neodymium cuprate in Cmce, orthorhombic; r2SCAN+U; formation energy: -2.85 eV/atom
CoPaUS4 in P-1; r2SCAN; formation energy: -1.54 eV/atom
Ba₄LaSr₁₅ in P4/mmm, tetragonal; r2SCAN; formation energy: 0.02 eV/atom
HgNiO₆Os in P312, trigonal; r2SCAN+U; formation energy: -0.90 eV/atom
Fe(CF₃SO₃)₂·6H₂O in P1̄, triclinic; r2SCAN+U+rVV10; formation energy: -1.34 eV/atom
AgAlBaGe₂ in I4̄m2, tetragonal; r2SCAN; formation energy: -0.38 eV/atom
InTiF4 in C2/c; r2SCAN+U; formation energy: -3.08 eV/atom
Ga₄Ir₅Y₂ in Fmmm, orthorhombic; r2SCAN; formation energy: -0.69 eV/atom
C₁₀H₁₁N₃O₂ in P1̄, triclinic; r2SCAN+rVV10; formation energy: -0.07 eV/atom
ZrAu2Zn in Fm-3m; r2SCAN; formation energy: -0.51 eV/atom
BaCa2Pd9 in R-3m; r2SCAN; formation energy: -0.56 eV/atom
Al₄Ca₂Ga₃Pd in P4̄m2, tetragonal; r2SCAN; formation energy: -0.50 eV/atom
LaNb₆Sn₆ in P6/mmm, hexagonal; r2SCAN; formation energy: -0.36 eV/atom
NSY₂ in R3̄m, rhombohedral; r2SCAN; formation energy: -2.10 eV/atom
Br₉CsK₂Sb₂ in P3̄m1, trigonal; r2SCAN+rVV10; formation energy: -1.26 eV/atom
CaCl₂H₂Sr in P4mm, tetragonal; r2SCAN; formation energy: -1.77 eV/atom
Cu₂Pt₄Rh₃ in C2/m, monoclinic; r2SCAN; formation energy: -0.06 eV/atom
Br₆Tl₃W in P2₁/c, monoclinic; r2SCAN+U+rVV10; formation energy: -0.83 eV/atom
Ag₂Sn₃Sr₂ in C2/m, monoclinic; r2SCAN; formation energy: -0.39 eV/atom
C₁₂H₁₂CdI₂N₂ in C2/c, monoclinic; r2SCAN+rVV10; formation energy: -0.12 eV/atom
YPaN2Se in I4mm; r2SCAN; formation energy: -2.04 eV/atom
NbVGeC in P-3m1; r2SCAN; formation energy: -0.53 eV/atom
MnO₁₁P₄ in P2₁/c, monoclinic; r2SCAN+U; formation energy: -2.35 eV/atom
Br₆CdK₂Sn in R3, rhombohedral; r2SCAN+rVV10; formation energy: -1.33 eV/atom
Na₄O₈PaPd₃ in C2/m, monoclinic; r2SCAN; formation energy: -1.73 eV/atom
CoF₆Fr₂Na in C2/m, monoclinic; r2SCAN+U; formation energy: -2.72 eV/atom
Sc10Ga3Bi3 in P-62m; r2SCAN; formation energy: -0.66 eV/atom
Tl3HfSb3Se8 in R-3m; r2SCAN+rVV10; formation energy: -0.61 eV/atom
Hf₂PtTi in P4/mmm, tetragonal; r2SCAN; formation energy: -0.59 eV/atom
BaRhSn₂ in Cmcm, orthorhombic; r2SCAN; formation energy: -0.70 eV/atom
Ag₇In₄Mg in P1̄, triclinic; r2SCAN; formation energy: -0.02 eV/atom
C₁₉H₁₃BrOS in P1̄, triclinic; r2SCAN+rVV10; formation energy: -0.02 eV/atom